DFT results

Q: What does PBEsol + Landauer transport give for Ni at the Σ5 (210)[001] symmetric tilt grain boundary in fcc Rh (substituting for Rh, 6.19 solute atoms per nm²) (remark: the same calculation in r2SCAN missed its lab check on pure metals' clean boundaries; the solute changed the boundary's structure; what a magnetic solute adds depends strongly on the functional; the functionals differ on the solute's moment; may not be converged; its magnetic state is unsure)?
A: The solute contribution to the specific grain boundary resistance is 0.088 fΩ m², the ASR (area-specific resistance) is 0.406 fΩ m², the mean probability of electron backscattering at the interface is 48.7 % and the Landauer conductance divided by cross-sectional area is 1.201 ×10¹⁵ S/m².

Task: estimate the LC-ωPBE-D3(BJ)/SMD//B3LYP-D4 with no outer waters result for the complex formation step N2H4 + [In(H2O)6]³⁺ ⇌ [In(N2H5)(OH)(H2O)4]³⁺ + H2O in aqueous medium (ligand, in any protonation state: hydrazine) (remark: the same calculation in ωB97M-V/SMD missed its lab check; the method's mean absolute error on like measurements is 8.8 log units).
Answer: log₁₀ K_bind (25 °C) 6.1